formula & symmetry & system & method & result \\
\hline
MgGaAlO$_4$ & C2/m, No. 12 & - & r2SCAN & unit-cell parameter a 9.341 Å; lattice parameter b 2.824 Å; lattice parameter c 9.498 Å \\
V2AlC MAX phase & P63/mmc & Cu substituting for Al, 12.5% Cu & r2SCAN & unit-cell parameter a 2.880 Å; lattice parameter c 13.13 Å; ⟨d$_{NN}$⟩ (dopant site, 12-fold coordination) 2.800 Å; volume change per atom -0.294 % \\
BiSbSeTe$_2$ & - & tin-for-antimony substitution in a sheet, 1/7 substitution & r2SCAN & unit-cell parameter a 4.267 Å; thickness d from the bottommost to the topmost atom 7.159 Å; ⟨d$_{NN}$⟩ (dopant site, 6-fold coordination) 2.999 Å; relative change in area per atom -0.052 % \\
In3GaSe4 & R3m & - & r2SCAN+D3(BJ) & unit-cell parameter a 3.953 Å; lattice parameter c 50.14 Å \\
MnFeZrSi₂ & I4̄m2 & Mo substitutional on Zr, substituted fraction x = 1/5 & r2SCAN & unit-cell parameter a 3.659 Å; lattice parameter c 10.61 Å; ⟨d$_{NN}$⟩ (dopant site, 16-fold coordination) 3.014 Å; volume change per atom -1.394 % \\
BiRhBr$_6$ & C2, No. 5 & - & HSE06+D3 & unit-cell parameter a 6.848 Å; lattice parameter b 11.87 Å; lattice parameter c 6.748 Å; mass density 5.075 g/cm³; mean nearest-neighbour distance 2.536 Å; cell angle beta (conventional cell) 109.3 ° \\
InAl5P5Sb & Cm & As substituting for P (site 2 of 5), 1 in 15 & r2SCAN & unit-cell parameter a 13.31 Å; lattice parameter b 4.003 Å; lattice parameter c 11.34 Å; ⟨d$_{NN}$⟩ (dopant site, 4-fold coordination) 2.495 Å; volume change per atom 0.597 % \\
TiTa$_2$Nb$_3$C$_3$ & R3, No. 146 & zirconium-for-titanium substitution, 1/4 substitution & r2SCAN & unit-cell parameter a 5.404 Å; lattice parameter c 14.92 Å; ⟨d$_{NN}$⟩ (dopant site, 3-fold coordination) 2.276 Å; volume change per atom 1.110 % \\